- alpha-cobalt, (10-10) surface plane, 8.6 Å film: PBE WF 4.72 eV; vs experiment: Co (P63/mmc): work function 5 eV (approximate mid-value of reported values)
- N3 Nb1 Ta2 (space group No. 46), (010) surface plane, 8.9 Å film: LDA surface energy per unit area 3.74 J/m2
- cubic hafnium(IV) nitride, point defect Si<sub>N</sub>, 1 in 16: PBE length of lattice vector a 6.809 Å, mean dopant-site bond length (CN = 9) 2.531 Å, per-atom volume change ΔV/V<sub>0</sub> 4.373 %
- γ-molybdenum monocarbide, (11-20) surface plane, 8.7 Å film: PBE WF 4.24 eV; vs experiment: MoC (phase not stated): work function 3.8 eV